HSE06 gives neutral Ni on the Mg site (NiMg) in rhombohedral SrMgNiGa intermetallic (space group R3m) (32-atom cell) a near-Fermi-level density of states (DOS, window half-width ≈ 0.4 eV) of 0.501 states/eV per atom.
PET-OMat-S (machine-learned potential) predicts that Hf2ZrTi7Zn10 (space group I4mm) has an enthalpy of formation of -0.20 eV/atom.
PBEsol gives B on the C site (BC) (next to 1 Mo and 1 W) in monoclinic La₂WMoC₃ (lanthanum tungsten molybdenum carbide) (space group Cm) (6.67% B) a near-Fermi-level density of states (DOS, window half-width ≈ 0.4 eV) of 0.494 states/eV per atom.
PBEsol gives the (10-10) surface of TaCo (space group P63/mmc) (8.6 Å film) a specific surface energy of 3.14 J m-2.
BEEF-vdW predicts that the (010) surface of Sc5As4Se (space group Immm) (5.4 Å film) has a work function φ of 3.86 eV.
LDA predicts that monoclinic BaPbSrCaTe₄ (space group P2/m) (remark: doubtful: it includes the strain energy of another functional's geometry) has a Ba₂SrCaTe₄–Pb₂SrCaTe₄ mixing energy (P2/m endmembers as reference) of 22.32 meV atom⁻¹.
vdW-DF3-opt1 predicts that trigonal Co₂AlSi₂ (cobalt aluminum silicide) (space group P-3m1) has a near-Fermi-level density of states (DOS, window half-width ≈ 0.4 eV) of 0.326 states/eV per atom.
SevenNet-0 (machine-learned potential) gives Sr2Zn2BiAsF2 (space group Imma) (remark: doubtful: the cell is unstable against strain in DFT) a K_0 of 47 GPa.
vdW-DF3-opt2 gives rhombohedral Ti₃Pd₄ intermetallic (space group R-3) a near-Fermi-level density of states (DOS, window half-width ≈ 0.4 eV) of 1.111 states/eV per atom.
SCAN predicts that trigonal ordered Mg₄.₇₅Cd₀.₂₅Au₃ (space group P312) (remark: doubtful) has a near-Fermi-level density of states (DOS, window half-width ≈ 0.4 eV) of 0.318 states/eV per atom.
BEEF-vdW predicts that a neutral C interstitial (Cᵢ) in tetragonal Ti₅Si₃ (titanium silicide) (space group I4/mcm) (32-atom cell) has a near-Fermi-level density of states (DOS, window half-width ≈ 0.4 eV) of 0.973 states/eV per atom.
r²SCAN+SOC predicts that monoclinic HfTi₅C₃ (hafnium titanium carbide) (space group C2/m) has a near-Fermi-level density of states (DOS, window half-width ≈ 0.4 eV) of 0.604 states/eV per atom.
r²SCAN gives the (100) surface of Zn4STe3 (space group I-42m) (5.9 Å film) a specific surface energy of 0.30 J m-2.
PBEsol predicts that Li substituting for Mg (next to 6 Ga and 6 Mg) in Mg2Ga (space group P-62m) (1 in 24) has a near-Fermi-level density of states (DOS, window half-width ≈ 0.4 eV) of 0.395 states/eV per atom.
rVV10 predicts that a two-dimensional crystal of 16H polytype of CdI₂ (space group P6₃mc) (2 layers) has an IP of 6.39 eV.
SevenNet-l3i5 (machine-learned potential) predicts that the (100) surface of La2Cu2O5 (space group Pbam) (5.4 Å film) has a specific surface energy of 1.24 J m-2.
r²SCAN predicts that a neutral La vacancy (VLa) (16-fold site) in tetragonal La₂Pd₅Zn₂ intermetallic (space group P4/mmm) (36-atom cell, from the pure elements) (remark: doubtful) has a formation energy of 3.58 eV.
r²SCAN gives the (110) face of tetragonal Ti₃Cu₂Ga intermetallic (space group P4/mmm) (7.9 Å film) a work function φ of 3.99 eV.
HSE06 gives a neutral O vacancy (VO) (site 1 of 4) in monoclinic ZnAl₄O₇ (zinc aluminum oxide) (space group C2/c) (48-atom cell) an avg. 1NN radial relaxation around the defect (+ outward, − inward) of -0.154 angstrom and a largest displacement of a host atom of 0.160 angstrom.
vdW-DF-cx gives the (001) surface of SiGe (space group Pmma) (16.6 Å film, hydrogen-capped) an electron affinity (EA) of 3.72 eV.
rev-vdW-DF2 gives the (110) surface of MoIr2Al (space group P4/mmm) (8.0 Å film) a near-Fermi-level density of states (DOS, window half-width ≈ 0.2 eV) of 0.764 states/eV per atom.
PBEsol gives the (001) face of cubic LaFeF₆ (lanthanum iron fluoride) (space group Fm-3m) (4.3 Å film) an electron affinity (EA) of 5.36 eV.
LC-ωPBE gives a neutral Pd interstitial in SrPdF6 (space group R-3) (32-atom cell) (remark: doubtful: a hybrid seldom loses a moment, so this one has probably kept a false state from its start) a calculated largest eigenvalue gap in the neighborhood of the Fermi level of 7.450 eV, a calculated E_LUMO − E_HOMO of 7.450 eV, a net magnetic moment of the simulation cell (spin only) of 0.000 μB and a largest atomic spin magnetic moment of 0.758 μB.
MS0 gives Ta7MoSi4 (space group C2) (middle pair) (remark: doubtful: it includes the strain energy of another functional's geometry) a pairwise interaction energy ΔE_int (positive = repulsive) of -0.054 eV.